DFT results

Crystal, Space group, Case, Functional, Result
In6WO12, R-3, -, Boltzmann equation in r2SCAN, wave-like tunneling fraction of the lattice thermal conductivity at 300 K from the Boltzmann transport equation with r2SCAN 19.11 %; κph anisotropy (most conductive over least conductive direction) at T = 300 K in r2SCAN 1.26; lattice thermal conductivity along the least conductive direction at 300 K (r2SCAN) 3.23 W/(m K); mode-averaged phonon linewidth normalized by frequency at 300 K with the r2SCAN meta-GGA 3.9 %; average lattice thermal conductivity at 300 K from the Boltzmann transport equation with r2SCAN 3.50 W/(m K)
CdCu2SiTe4, "Pmn21, #31", -, r2SCAN+rVV10, ΔEf -0.20 eV per atom
Ti-Nb-Bi compound Ti2NbBi, "P4/mmm, #123", -, "r2SCAN, from the optical spectrum", "ωp,intra 3.83 eV"
MnFeGa, Pnma, (101) surface, r²SCAN, surface energy per unit area 1.74 J/m2
Nb2Mn3Co, P63/mmc, -, r²SCAN, average volume per atom 14.0 Å³/atom
tantalum silicide Ta2Si, "I4/mcm, #140", -, "r2SCAN, quasi-harmonic to first order", "αV/3 at 300 K (r2SCAN) 5.5 ppm/°C; mean αL (r²SCAN, 300–1000 K) 6.0 ppm/°C; r2SCAN-calculated mean Grüneisen constant at 300 K 1.60; (∂P/∂T)_V at 300 K (r2SCAN) 3.75 MPa/K"
Li-Ca-Ni compound LiCa3Ni, "Pnma, #62", spin-orbit: if heavy, anisotropic Eliashberg theory in r2SCAN, "anisotropic Eliashberg Tc with the r2SCAN functional (incl. SOC correction, if any) 0.0 K"
calcium titanium oxide Ca2TiO4, "Pbam, #55", (111) surface, r²SCAN, surface energy per unit area 0.89 J/m2